Calculated properties

Task: estimate the r2SCAN+U result for Mn2O(PO4) [C2/c].
Answer: ΔH$_{f}$ -2.30 eV per atom

Task: estimate the HSE06 result for Ca3 I8 Na2 [C2/m, No. 12].
Answer: calculated band gap 4.87 eV

Q: What does r2SCAN+rVV10 give for C$_{24}$H$_{20}$N$_{2}$O$_{12}$ [P$\bar{1}$, No. 2]?
A: The B$_{0}$ is 23 GPa.

Task: estimate the r2SCAN result for Cr5 Pt3 [Cmmm, No. 65].
Answer: density of electronic states at ε$_{F}$ 0.51 per eV per atom

Q: What does r2SCAN give for Al1 Cr1 Zr1 [Imma, No. 74]?
A: The calculated band gap is 0.00 eV.

Task: estimate the r2SCAN result for Cr1 Mo1 W6 [P4/mmm, No. 123].
Answer: perceptual lightness L* 79, a* coordinate in CIELAB color space 0.00, CIELAB yellow-blue coordinate b* -2 and CIE 1976 a,b chroma 2

Q: What does r2SCAN give for SrTiGe3 [P63/mmc]?
A: The ρλ product along the least favorable axis is 37.4 ×10⁻¹⁶ Ω m² and the charge-current spin polarization P$_{j}$ is -23 %.

Task: estimate the r2SCAN result for Cu1 Li1 O6 P2 [C2/c, No. 15].
Answer: cell volume per atom 12.0 A^3/atom

Task: estimate the r2SCAN result for Zr2MoPd [P4/mmm].
Answer: nearest-neighbour Zr–Mo distance 2.88 angstrom and nearest-neighbour Zr–Pd distance 2.88 angstrom

Task: estimate the r2SCAN result for As1 Ba1 Fe2 P1 [I4mm, No. 107].
Answer: Bader partial charge averaged over Ba sites 1.34 e, Bader partial charge averaged over Fe sites 0.54 e, Bader partial charge averaged over As sites -1.15 e and Bader partial charge averaged over P sites -1.26 e

Task: estimate the r2SCAN result for CrPdPt2 [P4/mmm].
Answer: largest on-site spin moment (sphere-integrated) 3.31 μ_B

Q: What does r2SCAN give for Bi1 Cd3 Ga1 O6 [R3m, No. 160]?
A: The ΔH$_{f}$ is -1.36 eV per atom.

Q: What does r2SCAN give for Ag5 Ga3 [Pmm2, No. 25]?
A: The Ag 4d partial density of states at the Fermi level per eV per Ag atom is 0.045, the Ga 4s partial density of states at the Fermi level per eV per Ga atom is 0.12 and the Ga 4p partial density of states at the Fermi level per eV per Ga atom is 0.29.

Task: estimate the r2SCAN shifted to the HSE06 gap result for As1 Hf1 Na1 Se1 [R3m, No. 160].
Answer: calculated absorption onset relative to the band gap 0.99 eV, energy at which direct absorption first reaches 10 per micrometre 2.06 eV, direct absorption coefficient at 589 nm 12 per μm and ideal solar conversion efficiency of a 0.5 micron thick PV cell without phonon-assisted absorption 9.3 %

Q: What does r2SCAN give for Al1 Ni1 Sc1 Zn1 [F$\bar{4}$3m, No. 216]?
A: The mean Bader basin volume V$_{Bader}$ of Sc is 10.4 Å3, the mean Bader basin volume V$_{Bader}$ of Ni is 18.9 Å3, the mean Bader basin volume V$_{Bader}$ of Zn is 17.8 Å3 and the mean Bader basin volume V$_{Bader}$ of Al is 11.4 Å3.

Task: estimate the r2SCAN result for In2 Pt3 Rh1 [Pmc2$_{1}$, No. 26].
Answer: plasma frequency 3.08 eV, root-mean-square Fermi velocity 3.17 ×10⁵ m/s, ρ$_{0λ}$ product 19.8 ×10⁻¹⁶ Ω m², min. plasma freq. 2.46 eV, maximum plasma frequency 3.89 eV and resistivity–mean free path product along the best axis 14.4 ×10⁻¹⁶ Ω m²

Q: What does r2SCAN give for In1 Sn1 Sr2 [P2$_{1}$/m, No. 11]?
A: The cell volume per atom is 35.6 A^3/atom.

Q: What does r2SCAN+U+rVV10 give for Ag1 Cl8 K3 Mn2 [P$\bar{3}$m1, No. 164]?
A: The basal-plane hole effective mass is 1.9 m_e.

Task: estimate the r2SCAN result for LuAu4 [I4/m].
Answer: ρλ product along the least favorable axis 16.9 ×10⁻¹⁶ Ω m²

Task: estimate the r2SCAN result for Ag1 Cr1 Mn1 S4 [Imma, No. 74].
Answer: electric field gradient V$_{zz}$ at Cr -1.37 ×10²¹ V/m², asymmetry parameter of the electric field gradient at Cr 0.84, absolute value of the nuclear quadrupole coupling constant of chromium 4.95 MHz and highest-frequency Cr NQR line 2.75 MHz

Task: estimate the r2SCAN+rVV10 result for Ba3Mg2Bi4 [C2/m].
Answer: electric field gradient V$_{zz}$ at Mg 0.44 ×10²¹ V/m², asymmetry parameter of the electric field gradient at Mg 0.71, absolute value of the nuclear quadrupole coupling constant of magnesium 2.13 MHz and highest-frequency Mg NQR line 0.593 MHz

Task: estimate the r2SCAN+rVV10 result for Cs4OF2 [Pbam].
Answer: conduction-band density-of-states effective mass 0.45 m_e, effective DOS N$_{c}$ (T = 300 K) 7.5e+18 cm^-3, ΔE to next CB 0.53 eV, m$_{h}$* 6.1 m_e, hole density-of-states effective mass 8.8 m_e and effective valence band density of states (300 K) 6.6e+20 cm^-3

Q: What does r2SCAN give for Ga2 Sc8 Si1 [C2/m, No. 12]?
A: The nearest-neighbour Sc–Si distance is 2.76 angstrom and the nearest-neighbour Sc–Ga distance is 2.77 angstrom.

Q: What does r2SCAN+rVV10 give for Nb1 Rb2 S1 Se2 [C2/m, No. 12]?
A: The absolute value of the nuclear quadrupole coupling constant of sulfur is 3.79 MHz and the highest-frequency S NQR line is 1.91 MHz.

Q: What does r2SCAN give for Ru1 Sc1 Ta1 [I4/mmm, No. 139]?
A: The interband ε$_{2}$ averaged over 800–2500 nm is 27.

Q: What does r2SCAN give for Pd1 Pt1 Si1 [P$\bar{6}$2m, No. 189] (remark: metallic, and in good metals electrons carry most of the heat)?
A: The Wiedemann–Franz estimate of the electron thermal conductivity in PBEsol at 300 K is 35 W/(m K), the B/G is 3.83, the v$_{l}$ is 4.75 km/s, the transverse acoustic velocity is 2.09 km/s, the average elastic wave velocity v$_{m}$ is 2.36 km/s, the Debye temp. is 288 K and the minimum phonon thermal conductivity is 0.84 W/(m K).

Task: estimate the r2SCAN+rVV10 shifted to the HSE06 gap result for Cs3 H6 Rb1 Tl2 [P$\bar{3}$m1, No. 164].
Answer: ordinary-ray index of refraction at a wavelength of 589 nm 2.28 and refractive index n in the crystallographic c direction at λ = 589 nm 2.23

Task: estimate the r2SCAN result for Mg8 Pd1 Si2 [C2/m, No. 12].
Answer: mean Bader basin volume V$_{Bader}$ of Mg 8.1 Å3, mean Bader basin volume V$_{Bader}$ of Pd 56.1 Å3 and mean Bader basin volume V$_{Bader}$ of Si 46.7 Å3

Q: What does HSE06 give for As1 Li1 S1 Se1 [Pm, No. 6]?
A: The calculated band gap is 0.53 eV.

Task: estimate the r2SCAN result for Ga6 Ir1 Sr2 [P$\bar{3}$m1, No. 164].
Answer: ΔH$_{f}$ -0.48 eV per atom

Q: What does r2SCAN give for Ag1 Ca2 Pd4 Sn3 [P$\bar{4}$m2, No. 115]?
A: The density of electronic states at ε$_{F}$ is 0.45 per eV per atom.

Q: What does r2SCAN give for Cu1 Sb2 Tm1 [P4/nmm, No. 129]?
A: The density is 8.91 g/cm^3.